According to PBEsol, a Ga_Zn center (8-fold site) in Ir2AuZn3 [C2/m, #12] (1 in every 12 substituted) has a DOS near EF (about ±0.4 eV) of 0.229 states/eV per atom.

At the PBEsol level, an Au_Ti center in Cr3Si-type Ti3Pt (1 in every 24 substituted) shows a DOS near EF (about ±0.4 eV) of 1.090 states/eV per atom.